{"compound": "isolated neutral Cl–Tc atom pair", "system": "lowest-energy electronic solution found, vs. two non-interacting atoms", "method": "scalar-relativistic LDA", "remark": "not checked against measurements", "interatomic potential at 1.2 Å [eV]": 40.30, "interatomic potential at 1.3 Å [eV]": 24.19, "interatomic potential at 1.4 Å [eV]": 13.95, "interatomic potential at 1.5 Å [eV]": 7.164, "interatomic potential at 1.6 Å [eV]": 2.379, "interatomic potential at 1.8 Å [eV]": -2.641}
{"compound": "Ge-doped ZrO2 in the polar Pca2₁ phase, 12.5% of cation sites, with the dopants aggregated on neighbouring sites", "system": "free of stress, Zr28Ge4O64 per cell, coherent 180° polarization switching through the tetragonal (t) phase", "method": "r2SCAN+rVV10", "volume per cation site at the transition state [Å3]": 33.51, "theoretical energy gap (at the transition state) [eV]": 4.14}